[PBE+D3(BJ)] Ta2NiSe5 [Cmcm], sheet, 2 layers: mean distance to the nearest neighbour = 2.468 Å, height between the outermost atoms = 10.77 Å, mean spacing of the layers = 6.377 Å
[PBEsol] TiCoNi2Al2 [Amm2], (010) surface, 6.2 Å film: mean distance to the nearest neighbour = 2.431 Å, distance between the film's outermost nuclei = 4.356 Å, shortest distance between two atoms = 2.362 Å
[PBEsol] ordered Mg₀.₅Zn₀.₅O, (112̄0)-oriented film, ~8 Å thick ({110} of the parent cubic lattice), outermost Mg replaced by Sn: mean distance to the nearest neighbour = 2.026 Å, height between the outermost atoms = 6.648 Å, distance from a replaced site to the nearest atom of the rest of the film = 2.242 Å
[PBE] Ta₂O₅ (ditantalum pentoxide) [Cmmm], (010) face, film 6.6 angstroms in thickness: mean distance to the nearest neighbour = 1.941 Å, distance between the film's outermost nuclei = 4.552 Å, shortest distance between two atoms = 1.893 Å
[PBE] K₂CuAs(010) surface [Cmcm], film 11.4 angstroms in thickness: mean distance to the nearest neighbour = 2.797 Å, distance between the film's outermost nuclei = 10.95 Å, shortest distance between two atoms = 2.292 Å
[PBE] ordered Sn₀.₅Ge₀.₅O₂(100) surface [Cmmm], film 13.1 angstroms in thickness: mean distance to the nearest neighbour = 1.929 Å, distance between the film's outermost nuclei = 12.69 Å, shortest distance between two atoms = 1.826 Å
[r²SCAN] Ga₃AsN₂(010) surface [Cmc2₁], film 8.9 angstroms in thickness: mean distance to the nearest neighbour = 1.982 Å, distance between the film's outermost nuclei = 7.677 Å, shortest distance between two atoms = 1.816 Å
[r2SCAN+D3(BJ)] ordered Sb₂Se₀.₅Te₂.₅ [C2/m], 2D sheet, 2L: mean distance to the nearest neighbour = 2.995 Å, height between the outermost atoms = 17.68 Å, mean spacing of the layers = 10.31 Å